Computed values

- Ca1 Cd1 P1 [No. 12]: HSE06 mean distance from Cd to its 4 nearest neighbours 2.740 Å
- Al1 Ca4 Cd1 Pt4 [No. 47], (1,1) superlattice: r²SCAN mean distance from Cd to its 4 nearest neighbours 2.675 Å
- Cd3 Hg3 S4 Se2 [No. 1], (2,2) superlattice: r²SCAN mean distance from Cd to its 4 nearest neighbours 2.589 Å